| formula | symmetry | method | result |
|---|---|---|---|
| SbO(PO4) | C2/c | r2SCAN with spin-orbit coupling | VBM spin splitting (r2SCAN) 0.000 meV; αR (VBM, r2SCAN) 0.00 eV Å; r²SCAN spin-splitting energy ΔE at the CBM 0.000 meV; r2SCAN Rashba coefficient αR at the CBM 0.00 eV Å; valley splitting energy at the top of the valence band with the r2SCAN meta-GGA 0.000 meV |
| LiSb3O8 | Cmmm | r2SCAN with spin-orbit coupling | VBM spin splitting (r2SCAN) 0.000 meV; αR (VBM, r2SCAN) 0.00 eV Å; r²SCAN spin-splitting energy ΔE at the CBM 0.000 meV; r2SCAN Rashba coefficient αR at the CBM 0.00 eV Å; valley splitting energy at the top of the valence band with the r2SCAN meta-GGA 0.000 meV |
| Ra2ZnP2 | Ibam | r2SCAN with spin-orbit coupling | VBM spin splitting (r2SCAN) 0.000 meV; αR (VBM, r2SCAN) 0.00 eV Å; r²SCAN spin-splitting energy ΔE at the CBM 0.000 meV; r2SCAN Rashba coefficient αR at the CBM 0.00 eV Å; valley splitting energy at the top of the valence band with the r2SCAN meta-GGA 0.000 meV |
| TlCuBeSe2 | Cmme | r2SCAN with spin-orbit coupling | VBM spin splitting (r2SCAN) 0.000 meV; αR (VBM, r2SCAN) 0.00 eV Å; r²SCAN spin-splitting energy ΔE at the CBM 0.000 meV; r2SCAN Rashba coefficient αR at the CBM 0.00 eV Å; valley splitting energy at the top of the valence band with the r2SCAN meta-GGA 0.000 meV |
| CsSnI3 | Cmcm | r2SCAN with spin-orbit coupling | VBM spin splitting (r2SCAN) 0.000 meV; αR (VBM, r2SCAN) 0.00 eV Å; r²SCAN spin-splitting energy ΔE at the CBM 0.000 meV; r2SCAN Rashba coefficient αR at the CBM 0.00 eV Å; valley splitting energy at the top of the valence band with the r2SCAN meta-GGA 0.000 meV |
| GaAlWO6 | P312 | r2SCAN with spin-orbit coupling | VBM spin splitting (r2SCAN) 0.000 meV; αR (VBM, r2SCAN) 0.00 eV Å; r²SCAN spin-splitting energy ΔE at the CBM 298 meV; valley splitting energy at the top of the valence band with the r2SCAN meta-GGA 0.000 meV |
| Na2HgO2 | I4/mmm | r2SCAN with spin-orbit coupling | VBM spin splitting (r2SCAN) 0.000 meV; αR (VBM, r2SCAN) 0.00 eV Å; r²SCAN spin-splitting energy ΔE at the CBM 0.000 meV; r2SCAN Rashba coefficient αR at the CBM 0.00 eV Å; valley splitting energy at the top of the valence band with the r2SCAN meta-GGA 0.000 meV |
| Pb2HfO6 | P42/mnm | r2SCAN with spin-orbit coupling | VBM spin splitting (r2SCAN) 0.000 meV; αR (VBM, r2SCAN) 0.00 eV Å; r²SCAN spin-splitting energy ΔE at the CBM 0.000 meV; r2SCAN Rashba coefficient αR at the CBM 0.00 eV Å; valley splitting energy at the top of the valence band with the r2SCAN meta-GGA 0.000 meV |
| Cu2Al2SeS3 | C2 | r2SCAN with spin-orbit coupling | VBM spin splitting (r2SCAN) 1 meV; αR (VBM, r2SCAN) 0.04 eV Å; r²SCAN spin-splitting energy ΔE at the CBM 0.000 meV; r2SCAN Rashba coefficient αR at the CBM 0.03 eV Å; valley splitting energy at the top of the valence band with the r2SCAN meta-GGA 0.000 meV |
| As4XeKrO6 | P1 | r2SCAN with spin-orbit coupling | VBM spin splitting (r2SCAN) 2 meV; αR (VBM, r2SCAN) 0.03 eV Å; r²SCAN spin-splitting energy ΔE at the CBM 13 meV; valley splitting energy at the top of the valence band with the r2SCAN meta-GGA 0.000 meV |
| CuKrI | P4/nmm | r2SCAN with spin-orbit coupling | VBM spin splitting (r2SCAN) 0.000 meV; αR (VBM, r2SCAN) 0.00 eV Å; r²SCAN spin-splitting energy ΔE at the CBM 0.000 meV; r2SCAN Rashba coefficient αR at the CBM 0.00 eV Å; valley splitting energy at the top of the valence band with the r2SCAN meta-GGA 0.000 meV |
| BiCdO2I | Amm2 | r2SCAN with spin-orbit coupling | VBM spin splitting (r2SCAN) 23 meV; αR (VBM, r2SCAN) 0.24 eV Å; single-axis spin fraction at the valence band edge in r²SCAN 80 %; overall single-axis fraction of the VBM spin texture (r2SCAN) 79 %; r²SCAN spin-splitting energy ΔE at the CBM 106 meV |